Simulation summary

## Ag₂Au₃ (C2/m)
r²SCAN results
interband ε2 (0.5 eV): 49
interband ε2 (0.75 eV): 28
interband ε2 (1 eV): 11
interband ε2 (1.25 eV): 5.0
interband ε2 (1.5 eV): 2.8
interband ε2 (2 eV): 1.3